Calculated properties

According to r2SCAN+rVV10, the band of the C-C stretch of CH3 bonded to C (mixed with the C-C stretch of C bonded to three C and Ru; the lower in wavenumber of 2 such; one mode per cell) at the reacting site after the step Ru(dmbd)(CO)3 → Ru(dmbd)(CO)2* + CO* (dmbd = 2,3-dimethylbutadiene) on bare W(110) (1.1 nm² cell) (remark: the product may have lower forms) has a mean length of the bonds involved in the stretch of 1.498 Å, a Cartesian force constant of the bonded pair projected onto the bond axis of 20.3 eV/Å² and an assigned motion's contribution to the vibrational band of 46 %.
According to r2SCAN+rVV10, the reaction P=O + HCl → P(Cl)-OH of one molecule with one P=O bond in P-doped amorphous SiO2 (PSG) with eight Si atoms for every P atom (simulation cell Si32P4O74) (at one 1.45 Å bond picked as typical, with the attacked P bonded to O at 1.45, O at 1.55, O at 1.55 and O at 1.59 Å, and the double bond's O to 1 P, at the transition state) (remark: the glass is a bond-switching model) has a Bader charge on the attacked P atom of 3.60 e, a q_Bader(double-bond O) of -1.43 e, a Bader effective charge of the Cl atom originating from the molecule of -0.59 e and a Bader charge q(H) of the transferred atom of 0.67 e.
According to harmonic transition-state theory on r2SCAN+rVV10//rev-vdW-DF2, bond cleavage in H2O* to yield OH* and H* on Ru(10-15) with an acetylacetonate adlayer of 1.8 ligands nm⁻² (1.69 nm² cell, acac: acetylacetonate) (remark: the same calculation in rev-vdW-DF2 missed its lab check on clean surfaces' barriers; any barrier to entering the layer is left out) has a log10 γ (reaction probability per gas-phase collision with the surface, no blocking by the layer, 300 °C) of -0.5.
According to r2SCAN+rVV10, the reaction OMe* → H2C=O* + H* (ligand's decomposition on a metal; following MeOH → OMe* + H) on unpassivated Co(0001) surface (0.84 nm² cell) has a transition-state interatomic distance of the C–H bond broken in the reaction of 1.59 Å and a minimum possible magnitude of the imaginary frequency at the saddle point of 954 cm⁻¹.
At the r2SCAN with a full core hole level, an O atom (neighbours Ga at 1.89 Å (which has 4 O), Ga at 1.91 Å (4 O), Ga at 2.01 Å (5 O); 1.68 Å from the defect) at an O vacancy (charge +2; the missing O was bonded to 3 Ga; nearest metals Ga at 1.6 Å, Ga at 2.0 Å, Ga at 2.1 Å, Ga at 3.6 Å and Ga at 3.6 Å) in Ga2O3 in the amorphous phase (remark: such values missed their lab check; a learned potential made the glass; includes a lasting rearrangement of the glass) shows a ΔE_onset (O K-edge XAS, relative to the same atom without the defect) of 0.43 eV and a shift of the intensity-weighted mean energy of the O K-edge absorption vs. the same atom with the defect absent of -0.41 eV.
At the DD-PBE0 on HSE06 geometries level, the W_Hf–Si_Hf center in baddeleyite-type hafnium(IV) oxide (charge +1, spin 1/2, about C1 symmetry, nucleus: W with 7 O at 1.91 to 2.22 Å, part of the defect and with the most spin) (remark: transition-metal guests' couplings missed their lab check; much of the isotropic part may be the PAW potential's error; the PAW potential made test molecules' isotropic parts too large; the orbital term is left out, and may be large; the isotropic part lacks core polarization) shows a ¹⁸³W isotropic hyperfine coupling constant of -194 MHz.
At the harmonic transition-state theory on rev-vdW-DF2 level, the decomposition of SiH3Cl* to SiH2Cl* + H* over Ni/Si-terminated NiSi(111) in the presence of coadsorbed PF3 (2.6 nm⁻²) (1.16 nm² cell) (remark: this method missed its lab check on clean surfaces' barriers; an adsorbed state may be short-lived) shows a log10 k_f(200 °C) in s⁻¹ of 7.4, a log10 k_f(300 °C) in s⁻¹ of 8.2 and a log10 k_f(400 °C) in s⁻¹ of 8.8.
At the HSE06 on r2SCAN geometries level, an O atom (bonded to 3 In; 3.43 Å from the defect) at interstitial H (charge +1; as a hydroxyl; nearest metals In at 2.7 Å, In at 2.7 Å, In at 2.8 Å, In at 2.9 Å and In at 3.0 Å) in amorphous InGaO_x (In/Ga = 3/1) (remark: such values missed their lab check; a learned potential made the glass; includes a lasting rearrangement of the glass) shows a C_Q (e²qQ/h) of ¹⁷O of 6.16 MHz.
According to r2SCAN+rVV10//rev-vdW-DF2, H2O2 on Cl/Rh(111) at an Cl precoverage of 6.0 atoms/nm² (1.01 nm² cell) (remark: the same calculation in rev-vdW-DF2 missed its lab check on clean surfaces; an adsorbed state may be short-lived; the slab's lower magnetic state isn't used) has an E_ads (negative if bound) of -0.84 eV and an E_ads − E_ads(clean surface), positive if weaker of -0.05 eV.
According to HSE06 on r2SCAN geometries, a Zn atom (bonded to 5 O; 3.71 Å from the defect) at an O vacancy with one H 3.2 Å away (charge -1; as H on metal; the missing O was bonded to 1 In, 1 Ga and 1 Zn; the metals nearest to the vacant site are In at 1.7 Å, In at 2.0 Å, In at 2.3 Å, Zn at 2.3 Å and Zn at 3.7 Å) in amorphous oxide with a metal composition of In:Ga:Zn = 5:1:6 (remark: such values missed their lab check; a learned potential made the glass; the structure isn't a minimum in HSE06; metals trap two of the electrons, and in HSE06 such forms are almost never as stable as charge +1) has a ⁶⁷Zn NQCC (C_Q) of -13.8 MHz.
At the DFT (r2SCAN) level, an O atom (bonded to 1 In and 3 Zn; 3.44 Å from the defect) at an O vacancy (charge 0; the missing O was bonded to 3 In and 1 Zn; nearest metals In at 1.9 Å, Zn at 2.3 Å, In at 2.4 Å, In at 2.5 Å and Zn at 2.8 Å) in amorphous oxide with a metal composition of In:Ga:Zn = 2:1:3 (remark: not checked against measurements; a learned potential made the glass; it may ionize in a larger cell; with the core hole its sign may differ) shows an initial-state contribution to the O 1s binding energy shift from the average over O atoms in the defect-free film of 0.47 eV and an O 1s BE shift (initial state only, same atom, defective minus pristine) of 0.25 eV.
At the PBEsol ΔSCF on r2SCAN+rVV10 geometries level, a C atom (in C11H10Co2O5; bonded to 2 C and 2 Co) of the adsorbed product of the step CCTBA → CO* + C11H10Co2O5* (CCTBA dissociates at its Co-C bond) on bare Ir(111) (coverage 0.98 per nm²) (remark: its lab check passed, but had no case like this; the product may have lower forms) shows an E_B(C 1s) (E_F = 0, calibrated to one experimental line) of 283.74 eV.
At the rev-vdW-DF2//r2SCAN+rVV10 level, the removal of one surface atom as SiCl2(g) on OH-covered Si(111), one OH per surface Si, after OH→Cl exchange of 5.2 groups per nm² (1.15 nm² cell) (remark: not checked against measurements; an upper bound) shows a lowest-energy removal cost among the sites examined, any ligands taken off the surface of 5.14 eV.
According to r2SCAN+rVV10, ZrO2 (polar orthorhombic, No. 29) doped with Ba and Nb on 3.12% and 6.25% of the cation sites respectively (stress-free, one quasi-random Zr29Nb2BaO64 cell, uniform polarization reversal with the polar and spacer layers swapping roles) (remark: not checked against measurements) has a ferroelectric switching barrier of 34.2 meV per formula unit, an energy of the switched state relative to the initial state, with the dopant sites unchanged of -0.7 meV per formula unit and a spontaneous polarization P_s (half the switched charge along c) of 53.5 μC cm⁻².
At the LAK on r2SCAN geometries level, an O atom (neighbours Ga at 1.86 Å (which has 4 O), Ga at 1.89 Å (3 O), Zn at 1.98 Å (4 O); 3.79 Å from the defect) at an O vacancy holding one H (charge 0; as H on metal; the missing O was bonded to 2 Ga and 1 Zn; nearest metals Ga at 1.8 Å, Ga at 1.9 Å, Zn at 3.3 Å, Ga at 3.3 Å and Ga at 3.3 Å) in amorphous GaZnO_x (Ga/Zn = 2/1) (remark: a learned potential made the glass; the structure isn't a minimum in HSE06; it may ionize in a larger cell; this form is never the stable one in HSE06) shows a s-orbital spin population in the atom's PAW sphere of 0.010 electrons and an α minus β p-electron population in the atom's PAW sphere of 0.058 electrons.
According to DFT (r2SCAN), a Ga atom (bonded to 5 O; 3.32 Å from the defect) at an O vacancy (charge +2; the missing O was bonded to 1 In, 1 Ga and 1 Zn; nearest metals Ga at 2.1 Å, Zn at 2.1 Å, In at 2.2 Å, Ga at 3.1 Å and Ga at 3.3 Å) in amorphous In-Ga-Zn oxide (In:Ga:Zn = 3:2:1) (remark: such values missed their lab check; a learned potential made the glass) has a ⁷¹Ga NMR quadrupolar coupling parameter C_Q of -23.0 MHz and an EFG asymmetry parameter η of 0.30.
According to r2SCAN on HSE06 geometries, the point defect Na_C in carbon (C) (Fd-3m, cubic) (charge -2, spin 1/2, about C3v symmetry, nucleus: C with 4 C at 1.54 to 1.56 Å, 3.83 Å from the atom with the most spin, mean of 3 alike) (remark: in a test radical the isotropic part was over 25% off the all-electron value) has an isotropic ¹³C hyperfine coupling constant of 7.61 MHz and a dipolar ¹³C hyperfine coupling constant T (A∥ = a_iso + 2T) of 0.58 MHz.
According to LAK on r2SCAN geometries, a Ga atom (bonded to 5 O; 3.99 Å from the defect) at an O vacancy holding two H (charge +2; as one H on metal and a hydroxyl; the missing O was bonded to 3 Ga; nearest metals Ga at 1.8 Å, Ga at 2.1 Å, Ga at 2.1 Å, Ga at 3.1 Å and Ga at 3.6 Å) in amorphous InGaO_x (In/Ga = 1/5) (remark: such values missed their lab check; a learned potential made the glass; the sign means little, as η is near 1) has a ⁷¹Ga NMR quadrupolar coupling parameter C_Q of -12.6 MHz.
According to r2SCAN with semicore states, an In atom (bonded to 6 O at 2.12 to 2.30 Å) in amorphous In-Zn oxide (In:Zn = 2:1) (defect-free, quenched sample 3) (remark: such values missed their lab check, which had only other elements; a learned potential made the glass; the sign means little, as η is near 1) has a ¹¹⁵In nuclear quadrupole coupling constant (C_Q) of 176 MHz.
At the PBEsol on HSE06 geometries level, the point defect Bi_Si in low quartz (silicon(IV) oxide) (charge 0, spin 1/2, about C1 symmetry, nucleus: Si with 4 O at 1.59 to 1.63 Å, 1.62 Å from the atom with the most spin) shows a Voronoi spin population of the atom of 0.003 electrons.
At the optB88-vdW//rev-vdW-DF2 level, the surface reaction CH3CH2I(ad) → CH3CHI(ad) + H(ad) on ethylbenzene-modified Mo(110) (1.7 molecules nm⁻²) (1.75 nm² cell, PhEt: ethylbenzene) (remark: the same calculation in rev-vdW-DF2 missed its lab check on clean surfaces' barriers; the barrier may be far too high, as the path may not begin at the reactant's lowest pose; the layer rearranges into a higher form than its reference, and a lower one may exist; the search may have missed a lower arrangement of the layer; the path may rise further; any barrier to entering the layer is left out; only an estimate, as no saddle converged; further bonds break past the saddle; the top lies below the separated reactants or products) shows an E_TS relative to the gas-phase reactant of -0.76 eV.
According to CCSD(T)//ωB97X-D3(BJ), the gas-phase protolysis MoI4 + HCOOH → Mo(HCOO)I3 + HI (remark: the same calculation in ωB97M-V missed its lab check on transition metals' reaction enthalpies) has a molar reaction enthalpy Δ_rH at T = 298 K of 31.8 kJ mol⁻¹.
At the DFT (r2SCAN) level, interstitial O in CoSi2 (Fm-3m) (most stable site, O next to 2 Si, host Co displaced off the lattice sites, O taken from H2O with release of H2) (remark: not checked against measurements) shows a heat of solution without zero-point correction of 1.46 eV and a solution energy E_sol including zero-point energy of 1.23 eV.
According to G0W0 from r2SCAN + r2SCAN relaxation energies, the point defect N_i in ordered Ga0.75Al0.25P (P-43m, cubic) (an ordered alloy) (remark: a lower state may be missing; not converged with the cell's size; not checked against measurements) has a (+/0) charge transition level above the VBM of 0.48 eV and a (0/−) charge transition level above the VBM of 1.36 eV.
According to LAK on r2SCAN geometries, an H atom (neighbours Ga at 1.53 Å (which has 3 O); nearest O at 2.26 and 2.64 Å) at an O vacancy with one H 3.0 Å away (charge -1; as H on metal; the missing O was bonded to 2 Ga and 1 Zn; the metals nearest to the vacant site are Zn at 1.8 Å, In at 2.0 Å, In at 2.5 Å, Ga at 3.3 Å and Ga at 3.5 Å) in amorphous oxide with a metal composition of In:Ga:Zn = 2:3:1 (remark: such values missed their lab check, which had only other elements; a learned potential made the glass; metals trap two of the electrons, and in HSE06 such forms are almost never as stable as charge +1; includes a lasting rearrangement of the glass) has a ²H C_Q of 0.089 MHz and an EFG asymmetry parameter η of 0.05.
At the LAK on r2SCAN geometries level, carbon-doped GaP (F-43m) with a dopant concentration of 7.7×10²⁰ atoms/cm³ (3.12% of the phosphorus replaced) (periodic array of neutral dopants, at the undoped r2SCAN lattice, no spin-orbit coupling) (remark: not checked against measurements) shows a valence band maximum relative to the Fermi level in the undoped crystal with the same hole density and a uniform neutralising background of 0.207 eV.
At the TASK on r2SCAN geometries level, Mn-doped SiGe (F-43m, 6.25% of Ge sites substituted, 1.5×10²¹ cm⁻³) (ordered alloy, periodic array of neutral dopants, at the undoped r2SCAN lattice, no spin-orbit coupling) (remark: not checked against measurements; its carriers are neither clearly free nor bound; the valence band edge is ill-defined) shows a dopant-induced shift ΔE of the lowest-lying sublevel of the majority-spin valence-band edge of -0.708 eV, a spectral weight of the lowest level of the split valence band edge (majority spin) of 33 %, an energy shift on doping of the second-lowest component of the split valence band maximum in the majority-spin channel of 0.803 eV and a spectral weight of the 2nd-lowest sublevel of the split VB edge for majority spin of 62 %.
At the HSE06 + one-dimensional multiphonon theory level, the V_C–F_C center in 4H-carborundum (on the quasi-cubic site of C and the quasi-cubic site of C, net spin 0 μB at charge +1 and 1 μB at charge 0, in a metastable form at charge +1) (remark: one vibration describes it poorly; other routes probably dominate; such values missed their lab check badly, and real capture can be far faster) shows a direct multiphonon hole capture cross-section at 300 K, charge state 0 of 6.6e-24 cm², a direct multiphonon hole capture cross-section at 150 K, charge state 0 of 4.8e-24 cm², a direct multiphonon hole capture cross-section at 450 K, charge state 0 of 1.3e-23 cm², a direct multiphonon rate coefficient for hole capture at T = 300 K into the defect with initial charge q = 0 of 6e-17 cm³/s and an E_a(σ_p) near 300 K, q = 0 before capture of 0.03 eV.
According to harmonic transition-state theory on optB88-vdW//rev-vdW-DF2, the reaction AlH(Cp)* → AlH* + (Cp)* on Al/Cu-terminated θ-CuAl2(101) (remark: the same calculation in rev-vdW-DF2 missed its lab check on barriers; DFT didn't follow the whole path) has a log10 k_f(200 °C) in s⁻¹ of 4.8, a log10 k_f(300 °C) in s⁻¹ of 6.0, a log10 k_f(400 °C) in s⁻¹ of 6.9 and a log10 k_b (s⁻¹ per site, unit coverages) at 300 °C of 8.1.
According to r2SCAN+rVV10 with PBEsol's Born charges and ε∞, rock-salt CaO with 2 Ba for Ca in 16 formula units (one quasi-random cell, stress-free, space group Fmmm, pseudocubic axes a ≤ b ≤ c, single domain at 0 K and fixed strain) (remark: this method missed its lab check) has a mean static relative permittivity of 21.4, an ε_s along a of 20.5, a static dielectric tensor component ε_bb of 20.5 and a static permittivity ε_c of 23.0.
At the DFT (r2SCAN) level, an extra H atom in amorphous Ta50C25N25 (in one cell, at the most stable site, with nearby atoms Ta 1.95, Ta 1.96, C 2.51 Å away) (remark: a learned potential made the glass) shows a Bader charge Q_B of hydrogen of -0.56 e, an approximate volume change per added H atom of 1.1 Å3 and a displacement of the most displaced host atom (Ta) of 0.05 Å.
At the PBE0-D3(BJ)/SMD//B3LYP-D4 level, the attack of aqueous F⁻, accompanied by NH4⁺, on SiO2 (modeled by the Si(OH)F2-OSi(OH)3 cluster) with rupture of the Si–O bond (3 further explicit waters, etchant at 1 mol/L, its parts already together, associative path) (remark: this method missed its lab check; in ωB97M-V/SMD it lies below a neighboring minimum, so is no barrier from that side) shows a Gibbs free energy change at 25 °C on going from the separated reactants to transition state 4 (breaking of the Si-O bond) of 35.6 kJ mol⁻¹.